Simulation summary

## single Br atom on free-standing 1L h-BN with a single B vacancy rimmed by 3 substitutional O atoms, where it lands
RPBE-D3(0) on r2SCAN+rVV10 geometries results
total spin moment M_s: 1 μ_B

## MnCl₂(101̄4) facet, reaction Mn* + PF3(g) → Mn(PF3)* at a top Mn atom (originally bonded to 5 Cl), 1.58 nm² cell
HSE06-D3(BJ)//r2SCAN+rVV10 results
remark: not checked against measurements
reaction energy ΔE for taking up the ligand: -0.45 eV

## monolayer MoSe2, etch step F2(g) → 2 F (together on 1 Se) (F2 breaking its F-F bond), 1.51 nm² cell
r2SCAN+rVV10 results
vibrational zero-point correction to the product energy with respect to the infinitely separated reactants: 0.03 eV

## AlN (aluminum nitride), Hf–Ti defect pair (Hf_{Al}–Ti_{Al}), charge 0, spin 1, about C1 symmetry, nucleus: Ti with 4 N at 1.99 to 2.11 Å, part of the defect and with the most spin
PBEsol on HSE06 geometries results
remark: transition-metal guests' couplings missed their lab check; much of the isotropic part may be the PAW potential's error; the orbital term is left out, and may be large
⁴⁷Ti isotropic hyperfine coupling constant: 8.70 MHz